First-principles data

PBEsol predicts that PtAu3 (C2/m) (+1.2% biaxial strain in the (001) plane) (remark: without LO-TO splitting) has a highest phonon wavenumber at q = 0 (without LO–TO splitting) of 164 cm-1.
LDA gives IrPtCu (P4/nmm) an average DOS within approximately ±0.2 eV of the Fermi level of 0.648 states/eV per atom.
HSE12 predicts that Zn2BeCdS4 (R3m) has a calculated electronic band gap of 3.3 eV.
r²SCAN+SOC gives Pd2AuZn6 (P-62m) a formation energy from the elements of -0.3 eV per atom.
PET-MAD-S 1.6+D3(BJ) (machine-learned potential) gives Ag2Ba2SeTeH2 (P4mm) (at the lattice parameters of Ba2Ag2SeTeF2) (remark: without LO-TO splitting) a highest phonon wavenumber at q = 0 (without LO–TO splitting) of 819 cm-1.
r2SCAN predicts that ScLi2BS4 (I-4) has a static k value of 8.
PBEsol gives Ga2Rh3Ca (P6/mmm) a G_VRH of 67.45 GPa, a Hill-averaged Young's modulus of 174.8 GPa, a C11 of 207.0 GPa, a C12 of 77.00 GPa, a C13 of 122.0 GPa and a C33 of 260.3 GPa.
PBEsol gives Al2Ga2In3Sb7 (R3m) a volume of 31 Å³/atom.